DFT results

amorphous InGaZnO4 cooled from the melt at 3 K/ps, O atom (bonded to 2 In and 2 Zn; 3.82 Å from the defect) at interstitial H (charge +1; as a hydroxyl; nearest metals Zn at 2.3 Å, Ga at 2.4 Å, Zn at 2.4 Å, In at 2.6 Å and Zn at 2.7 Å) / HSE06 on r²SCAN geometries (remark: such values missed their lab check; a learned potential made the glass) / quadrupole coupling C_Q of ¹⁷O: 2.40 MHz